First-principles data

compound, symmetry, functional, result
LiPbPO4, Pna21, r2SCAN shifted to the HSE06 gap + spin-orbit coupling, refractive index at 589 nm (along a) 1.89; refractive index at 589 nm (along b) 1.90; refractive index at 589 nm (along c) 1.89
LaHf2F11, Ibam, r²SCAN, volume 15.6 Å³ per atom